DFT results

r2SCAN+rVV10 predicts that RbGdS<sub>2</sub> (rubidium gadolinium sulfide) [R-3m, #166] has a constant-volume specific heat capacity at 298 K of 0.307 J/(g K).
r2SCAN+rVV10 predicts that Rh<sub>2</sub>Te<sub>2</sub>IBr [Cm, #8] has a constant-volume specific heat capacity at 298 K of 0.215 J/(g K).